Simulation summary

Crystal, Symmetry, System, Method, Remark, Defect formation energy [eV]
HfSn4S6Se4, "P3m1, #156", "neutral Se-site vacancy (site 3 of 4), vs. pure elements, 45 atoms/cell", HSE06+D3(BJ), doubtful: it includes the strain energy of another functional's geometry, 1.76
germanium (Ge), "P42/mnm, #136", "neutral vacancy (site 1 of 2), vs. pure elements, 48 atoms/cell", PET-OMat-S+D3(BJ) (machine-learned potential), -, 2.58
PtSnS (platinum tin sulfide), "Pca21, #29", "neutral Xe interstitial defect, vs. pure elements, 24 atoms/cell", PET-OMat-S (machine-learned potential), -, 8.56
Sr-In-Sn compound Sr3In8Sn3, "C2/m, #12", "neutral In-site vacancy (5-fold site), vs. pure elements, 28 atoms/cell", SOGGA, doubtful: it includes the strain energy of another functional's geometry, 0.38